Computed values

Compound & Symmetry & Functional & Result \\
\hline
V$_{5}$Si$_{3}$N & P6$_{3}$/mcm & DFT-r2SCAN & mean Bader basin volume (V) 9.5 Å³; mean Bader basin volume (Si) 16.5 Å³; mean Bader basin volume (N) 9.0 Å³ \\
TlHfH$_{2}$Cl$_{8}$ & C2/m & r2SCAN+rVV10 & mean Bader basin volume (Tl) 23.7 Å³; mean Bader basin volume (Hf) 11.4 Å³; mean Bader basin volume (H) 3.3 Å³; mean Bader basin volume (Cl) 31.4 Å³ \\